Computed values

| Crystal | Case | Method | Remark | Length of the breaking Rh-Cl bond in the transition state [Å] | Magnitude of the imaginary frequency at the transition state in the rigid-slab approximation [1/cm] | Transition-state net Bader charge of the adsorbate [e] | Zero-point energy correction to the forward activation energy [eV] |
|---|---|---|---|---|---|---|---|
| reaction RhCl3* → RhCl2* + Cl* on Si-terminated MnP-type RhSi(011) (axes b < a < c) precovered with 3.8 N(CH3)2 per nm² | surface cell area 1.58 nm² | rev-vdW-DF2 | the layer rearranges into a higher form than its reference, and a lower one may exist | 3.29 | 17 | -1.78 | -0.01 |
| the reaction RhCl(CO)* → Rh(CO)* + Cl* on Rh(111) | - | rev-vdW-DF2 | - | 3.17 | 79 | -0.46 | -0.01 |